First-principles data

crystal  space group  case  method  remark  result
NiCoSi (nickel cobalt silicide)  #129  -  DFT (PBEsol)  -  electronic density of states near the Fermi level (within about 0.2 eV) 1.064 states/eV per atom; DOS spin polarization near EF -34.95 %; largest local spin magnetic moment μ_spin 0.348 μ_B
Mg-Ti-Rh-Zn compound MgTiRh4Zn2  #123  P4/mmm order with 100% unlike pairs  HSE06 hybrid DFT  -  calculated VBM–CBM gap 0.00 eV
BaSrIn2P2 (barium strontium indium phosphide)  #164  on the lattice of BaSrAg2P2  HSE06 hybrid DFT  -  calculated VBM–CBM gap 0.00 eV
Pb2CdSnS4  P4mm  +1% biaxial strain in the (001) plane  DFT (PBEsol)  -  strain energy Es 1.881 meV/atom; average of the two in-plane principal stresses (tension taken as positive) 1.386 GPa
Ga4B2N4AsP  #8  -  PET-OMat-S (machine-learned potential)  -  atomic volume 12.2 A^3/atom
NaICl2  #194  -  G0W0+BSE  -  Eb (lowest direct exciton) 1.718 eV; n_BSE(589 nm) 1.775
Cd2Zn2Hg2S3Se3  #1  P1 order with 75% unlike pairs  HSE06 hybrid DFT  doubtful: it includes the strain energy of another functional's geometry  energy relative to the ordered Cm structure -10.57 meV/atom
K2Mg2SbBi  #99  -  PET-OMAD-S (machine-learned potential)  -  formation enthalpy -0.55 eV atom⁻¹
Y2RuZnC (yttrium ruthenium zinc carbide)  #123  -1% biaxial strain in the (100) plane  DFT (PBEsol)  -  electronic density of states near the Fermi level (within about 0.2 eV) 0.316 states/eV per atom; strain energy Es 4.241 meV/atom; average of the two in-plane principal stresses (tension taken as positive) -3.744 GPa
Ta-V-Ag compound Ta5VAg2  #115  -  MACE-MPA-0 (machine-learned potential)  -  G_Hill 48.61 GPa; aggregate Young's modulus Y (VRH) 131.5 GPa; elastic modulus C11 229.4 GPa; elastic modulus C12 114.4 GPa; elastic modulus C13 98.89 GPa; elastic modulus C33 260.2 GPa
InGaAl8As4P6  Pm  -  r2SCAN meta-GGA  -  mass density 3.363 g/cc; mean NN distance 2.394 Å; cell parameter a 6.850 Å; lattice parameter b 3.959 Å; length of lattice vector c 16.29 Å; ∠(a, c) of the conventional cell 98.04 °
Rh2Pd2SbAs  #99  +2% uniaxial strain along [110]  HSE06 hybrid DFT  -  electronic density of states near the Fermi level (within about 0.2 eV) 0.125 states/eV per atom